With r²SCAN+D3(BJ)-ATM, we obtain for an Al_Cd center (site 4 of 6) in Cd6STe5 (P3m1) (substituted fraction x = 1/18) a calculated widest gap in the density of states around EF of 0.833 eV and a calculated ε(lowest unoccupied) − ε(highest occupied) of 0.000 eV.